Simulation summary

V3P (Pm-3n, no. 223), arsenic incorporated on the phosphorus sublattice, 1 in 8; HISS; density of states within about 0.4 eV of the Fermi energy: 0.294 states/eV per atom
Ru5Pt4 (I4/mmm, no. 139), copper incorporated on the platinum sublattice, 1 in 12; r2SCAN; density of states within about 0.4 eV of the Fermi energy: 0.957 states/eV per atom
W4NiIr5Co6 (Pmm2, no. 25), middle pair; r2SCAN+rVV10; density of states within about 0.4 eV of the Fermi energy: 0.532 states/eV per atom; spin polarization near E_F: 7.12 %; M_tot per cell: 12.39 Bohr magnetons; max. atomic spin moment m_s: 1.518 Bohr magnetons
WMoCuAl9 (P312, no. 149); r2SCAN; density of states within about 0.4 eV of the Fermi energy: 0.453 states/eV per atom
Mg7TiH16 (Fm-3m), neutral Mg vacancy (site 1 of 2), 24-atom cell; PBEsol; density of states within about 0.4 eV of the Fermi energy: 0.201 states/eV per atom; M_tot per cell: 0.922 Bohr magnetons; max. atomic spin moment m_s: 0.388 Bohr magnetons
Ca2Ni4ZnP3 (C222, no. 21), sulfur incorporated on the phosphorus sublattice (5-fold site), 1 in 9; HSE12s; density of states within about 0.4 eV of the Fermi energy: 0.322 states/eV per atom
PtPd2Te4Se2 (Cm), Cl substituting for Se (next to 3 Pd), 1 in 6; PBEsol (remark: doubtful: the average over energy may be far from the value at the Fermi level itself, and can even change the other way); density of states within about 0.4 eV of the Fermi energy: 0.418 states/eV per atom
Co4Pt5Cu (P4/mmm); r2SCAN+rVV10; density of states within about 0.4 eV of the Fermi energy: 0.765 states/eV per atom; spin polarization near E_F: -57.14 %; max. atomic spin moment m_s: 2.191 Bohr magnetons
CoAl3 (P63/mmc, no. 194); r2SCAN; density of states within about 0.4 eV of the Fermi energy: 0.200 states/eV per atom
Ni4AgIn (F-43m, no. 216), gold incorporated on the silver sublattice, 1 in 4; vdW-DF-cx (remark: not the ground state; doubtful); density of states within about 0.4 eV of the Fermi energy: 1.058 states/eV per atom
Ta3In (Pm-3n, no. 223), silver incorporated on the indium sublattice, 1 in 8; r2SCAN; density of states within about 0.4 eV of the Fermi energy: 1.142 states/eV per atom
ordered Zr3Ga0.5Al0.5 (P-6m2, no. 187), neutral zirconium-site vacancy (site 1 of 2), 24-atom cell; mBEEF; density of states within about 0.4 eV of the Fermi energy: 0.923 states/eV per atom